DFT results

Compound & Space group & System & Functional & Remark & Result \\
\hline
amorphous InGaZnO_x (In/Ga/Zn molar ratio 5/1/3) & - & O atom (bonded to 3 In and 1 Zn; 3.62 Å from the defect) at interstitial H (charge -1; as H on metal; nearest metals In at 1.8 Å, In at 2.1 Å, Zn at 2.3 Å, In at 3.2 Å and In at 3.3 Å) & r2SCAN & not checked against measurements; a learned potential made the glass; usually not the lowest form at this charge; includes a lasting rearrangement of the glass; without the cell's charged background, about 0.2 eV higher per unit of positive charge; with the core hole its sign may differ & initial-state O 1s binding-energy shift (relative to its element's mean in the defect-free film) 0.04 eV; initial-state O 1s binding-energy shift (relative to the same atom without the defect) -0.04 eV \\
hafnon (hafnium silicate) & - & Ta substituting for Hf (TaHf) & HSE06 & this method missed its lab check & highest stable charge 1 e; lowest stable charge -1 e \\
quartz (silica) & P3$_2$21 & F at an interstitial site (F$_\text{i}$), charge 0, spin 1/2, about C1 symmetry, nucleus: Si with 4 O at 1.59 to 1.62 Å, 3.63 Å from the atom with the most spin & DD-PBE0 on HSE06 geometries & - & net spin on the atom (in its Voronoi cell) 0.005 electrons \\
amorphous LaAlO3 & - & reaction La-O + NH3 → La-NH2 + H-O of one molecule with one La-O bond, at one 2.28 Å bond picked for a low transition state, with the attacked La bonded to 6 O, and the leaving O to 3 La at angles of 103° and 114° to the bond & transition-state theory on r²SCAN+rVV10 & not checked against measurements; a learned potential made the glass; other bonds change too; may be several orders of magnitude too high; the search is unsure in glasses with a metal; the attacked bond doesn't fully break; no tunnelling or back reaction & log10 of the rate constant in s⁻¹ (once the molecule is beside the bond, 25 °C) 6.0; log10 of the rate per bond in s⁻¹ (in equilibrium with the gas at 1 bar, 25 °C) 6.0 \\
Si(100)-(2×1):H with one H on each dimer atom & - & etch step (*Si)2(*SiH)GeF + HF(g) → (*Si)(*SiH)GeF2 + *SiH (HF breaking the Ge-Si back bond; Ge in place of the reacting Si atom), in-plane supercell area: 1.18 nm2 & RPBE//r²SCAN+rVV10 & r2SCAN+rVV10 missed its lab check on barriers & activation barrier (from the adsorbed state) 1.81 eV; transition-state energy (relative to the separated reactants) 1.62 eV; reverse barrier 1.24 eV \\
gaseous Te(CF3)Cl⁻ & - & doublet, anion of: chloro(trifluoromethyl)tellurium & ωB97X-D3(BJ) & - & zero-point energy 0.369 eV; lowest harmonic wavenumber 21 cm-1; highest harmonic wavenumber 1120 cm-1 \\
tetragonal SrTiO3 & I4/mcm & vacancy of O next to a vacancy of Sr, charge +1, spin 1/2, on the O site with 4 Sr and 2 Ti at a mean 2.49 Å, about C1 symmetry, nucleus: O with 2 Ti at 1.87 to 1.94 Å and 3 Sr at 2.77 to 2.84 Å, 2.68 Å from the atom with the most spin & HSE06 & this charge is never the stable one; some of the distortion may be the host's own & isotropic ¹⁷O hyperfine coupling a -1.61 MHz; axial ¹⁷O hyperfine coupling b (A∥ = a + 2b) -2.35 MHz; quadrupole coupling eQVzz/h of ¹⁷O -0.95 MHz; field-gradient asymmetry η 0.77; net spin on the atom (in its Voronoi cell) 0.010 electrons; net p spin on the atom (in its PAW sphere) 0.011 electrons \\
Al(C2H5)2(EtCp) adsorbed on Al/Co-terminated CoAl(110) & - & - & detailed balance with unit sticking on optB88-vdW//rev-vdW-DF2 & the same calculation in rev-vdW-DF2 missed its lab check on binding energies & log10 of the desorption rate constant in s⁻¹ (200 °C) -8.8; log10 of the desorption rate constant in s⁻¹ (300 °C) -3.6; log10 of the desorption rate constant in s⁻¹ (400 °C) 0.1 \\
gas-phase dissociative ionization e⁻ + MoCl5(NHtBu) → MoCl5 + NHtBu⁺ (rearranged) + 2 e⁻ & - & - & PBE0-D3(BJ)//ωB97X-D3(BJ) & not checked against measurements; the neutral has a lower form & thermochemical threshold energy at 0 K 6.30 eV \\
clean Cu(111) & - & reaction RuCp2 → C10H9Ru* + H* (by C-H scission; RuCp2 = bis(cyclopentadienyl)ruthenium) at a full inhibitor layer of acetylacetone (enol) (bound by Hacac → C5H7O2* + ½ H2; 2.7 per nm²), lateral cell area 1.48 nm², under 10 Pa of gas & transition-state theory on r²SCAN+rVV10 & not checked against measurements; the inhibitors move aside, over an unknown barrier; with estimated vibrations & Arrhenius activation energy of the reaction from the adsorbed state (250 °C) 1.32 eV; log10 of the prefactor of the reaction from the adsorbed state in s⁻¹ (250 °C) 12.7; log10 of the rate constant of the reaction from the adsorbed state in s⁻¹ (250 °C) 0.0; log10 of the reverse rate constant in s⁻¹ (250 °C) 5.0; log10 of the reaction probability per collision (250 °C) -11.7 \\
methyl-terminated OSG (SiCOH) with Me/Si ≈ 0.67 (Si$_{27}$C$_{18}$O$_{45}$H$_{54}$ cell) & - & reaction Si-CH3 + H2O → Si-OH + CH4 of one molecule with one Si-CH3 bond, single site chosen for a low-energy transition state: bond length 1.83 Å, Si under attack with 3 O and 1 C neighbors, departing C with 3 H and 1 Si neighbors and angles to the bond of 111°, 111° and 111° & rev-vdW-DF2 on r²SCAN+rVV10 geometries & the same calculation in r2SCAN+rVV10 missed its lab check on reaction energies; the glass is a bond-switching model & reaction energy (from the free gas and the empty glass, with the by-product removed to the gas, negative if favourable) -1.02 eV \\
gas-phase reaction [Zn(OH)2]2 → 2 Zn(OH)2 & - & - & a collision-limit estimate on ωB97M(2)//PBE0-D3(BJ) & not checked against measurements & log10 of an upper bound on the high-pressure rate constant in s⁻¹ (200 °C) 1.5; log10 of an upper bound on the high-pressure rate constant in s⁻¹ (300 °C) 4.4; log10 of an upper bound on the high-pressure rate constant in s⁻¹ (400 °C) 6.4 \\
Y/Ta co-substituted HfO$_2$ (monoclinic, P21/c) with cation fractions of 3.12% and 3.12%, respectively & - & zero pressure, one Hf$_{30}$YTaO$_{64}$ SQS & PBEsol & not checked against measurements & calculated band gap (counting any defect levels) 3.61 eV \\
gaseous C7H21O4Si4 (SMILES C[Si]1O[Si](C)(C)O[Si](C)(C)O[Si](C)(C)O1) & - & - & ωB97M-V//ωB97X-D3(BJ) & not checked against measurements & adiabatic ionization energy 5.41 eV \\
Ni$_{13}$In$_9$ & C2/m & structure optimized with r2SCAN, axes chosen so that a > c > b & r²SCAN + spin-orbit coupling + Boltzmann transport with a constant mean free path & not checked against measurements & transverse orbital magnetoresistance Δρ/ρ (averaged over three axes, with field times mean free path at 100 T nm) 3.7 %; transverse orbital magnetoresistance Δρ/ρ (averaged over three axes, with field times mean free path at 1000 T nm) 76 %; longitudinal orbital magnetoresistance Δρ/ρ (averaged over three axes, with field times mean free path at 100 T nm) 2.0 %; longitudinal orbital magnetoresistance Δρ/ρ (averaged over three axes, with field times mean free path at 1000 T nm) 31 % \\
a-HfO$_2$ slab with 6.7 surface OH per nm² & - & reaction O-H* + MoCl5 → O-MoCl4* + HCl at a full inhibitor layer of butanethiol (bound by BuSH + OH* → C4H9S* + H2O; 3.3 per nm²), less one molecule per cell,, lateral cell area 1.19 nm², under 10 Pa of gas & transition-state theory on r²SCAN+rVV10 & not checked against measurements; one patch of a glass that a learned potential made; with estimated vibrations & log10 of the prefactor of the reaction from the adsorbed state in s⁻¹ (400 °C) 13.2; log10 of the reaction probability per collision (400 °C) 0.0 \\